DFT results

MoSeTe [P63mc], +1% biaxial strain in the (0001) plane | PBE+D3(BJ) | strain normal to the (0001) plane: -0.428 %
BN [P-6m2], biaxial ε∥ = +3%, (0001) plane | rev-vdW-DF2 | strain normal to the (0001) plane: 0.014 %
CuPdCo [P-3m1], biaxial ε∥ = -1.5%, (0001) plane | DFT-PBEsol (remark: doubtful) | strain normal to the (0001) plane: 1.142 %
HgCaOS [P6_3mc], biaxial ε∥ = -1.6%, (0001) plane | DFT (r2SCAN) | strain normal to the (0001) plane: 1.484 %
ZnNi2La [P6_3/mmc], biaxial ε∥ = +1.2%, (0001) plane | DFT-PBEsol | strain normal to the (0001) plane: -1.196 %
Zr2Hf3Se10 [P-3m1], biaxial ε∥ = +1%, (0001) plane | PBE+D3(BJ) | strain normal to the (0001) plane: -0.395 %
β-GaS, biaxial ε∥ = +3%, (0001) plane | PBE+D3(BJ) | strain normal to the (0001) plane: -1.590 %
TiCd2GeO6 [R3], biaxial ε∥ = -1%, (0001) plane | DFT-PBE | strain normal to the (0001) plane: 0.913 %
Zr2CSn MAX phase, biaxial ε∥ = +0.75%, (0001) plane | DFT (r2SCAN) | strain normal to the (0001) plane: -0.499 %
MgCdTe2 [P3m1], +0.75% biaxial strain in the (0001) plane | DFT-PBEsol | strain normal to the (0001) plane: -0.629 %
hcp Cu, biaxial ε∥ = -1%, (0001) plane | DFT-PBEsol | strain normal to the (0001) plane: 0.655 %
Ni2LaSi3 [P6/mmm], biaxial ε∥ = +1.6%, (0001) plane | DFT-PBEsol | strain normal to the (0001) plane: -1.079 %
C [R-3m], +2% biaxial strain in the (0001) plane | rev-vdW-DF2 | strain normal to the (0001) plane: 0.561 %
CdCaLi4Ge2 [R-3m], biaxial ε∥ = +1%, (0001) plane | DFT-PBE | strain normal to the (0001) plane: -0.717 %
GaIn3Te2Se2 [P3m1], biaxial ε∥ = -1%, (0001) plane | PBE+D3(BJ) | strain normal to the (0001) plane: 0.597 %
TaSi2C3 [P3m1], biaxial ε∥ = +0.5%, (0001) plane | DFT-PBEsol | strain normal to the (0001) plane: -0.232 %
Mo3TaSe8 [P-6m2], biaxial ε∥ = -1.6%, (0001) plane | PBE+D3(BJ) | strain normal to the (0001) plane: 0.606 %
Ge3Si3N8 [P-6], biaxial ε∥ = +1.5%, (0001) plane | DFT-PBE | strain normal to the (0001) plane: -0.558 %
1T-TiSe2, biaxial ε∥ = +1.5%, (0001) plane | PBE+D3(BJ) | strain normal to the (0001) plane: -0.746 %
AlIn2Sc2N5 [R3m], biaxial ε∥ = -1.2%, (0001) plane | DFT-PBEsol | strain normal to the (0001) plane: 0.576 %
V3Ga3N8 [P-6], biaxial ε∥ = -1%, (0001) plane | DFT-PBEsol | strain normal to the (0001) plane: 0.767 %
ScGeSbTe4 [R3m], -1% biaxial strain in the (0001) plane | r2SCAN+rVV10 | strain normal to the (0001) plane: 0.982 %
Ta2AgLiO6 [R3], biaxial ε∥ = -1%, (0001) plane | DFT-PBE | strain normal to the (0001) plane: 0.713 %
Bi2Te3 [R-3m], biaxial ε∥ = +2%, (0001) plane | PBE+D3(BJ) | strain normal to the (0001) plane: -2.221 %
AlGaPAs [P3m1], biaxial ε∥ = -1%, (0001) plane | DFT-PBEsol | strain normal to the (0001) plane: 0.464 %
Sb16Te3 [R-3m], biaxial ε∥ = +3%, (0001) plane | PBE+D3(BJ) | strain normal to the (0001) plane: -3.165 %
V3Ta2Si [P6_3/mmc], biaxial ε∥ = +1.5%, (0001) plane | DFT (r2SCAN) | strain normal to the (0001) plane: -1.263 %
Ni2Y2SiTe [R3m], biaxial ε∥ = -3%, (0001) plane | DFT (LDA) | strain normal to the (0001) plane: 3.924 %
SnSi5C6 [P3m1], biaxial ε∥ = -3%, (0001) plane | DFT-PBE | strain normal to the (0001) plane: 0.714 %
Ba3FeN3 [P63/m], -1.5% biaxial strain in the (0001) plane | DFT-PBEsol | strain normal to the (0001) plane: 1.032 %
CuSn [P6/mmm], +2.4% biaxial strain in the (0001) plane | DFT-PBEsol | strain normal to the (0001) plane: -3.591 %
MoRu [P-6m2], -3.6% biaxial strain in the (0001) plane | DFT-PBEsol | strain normal to the (0001) plane: 2.173 %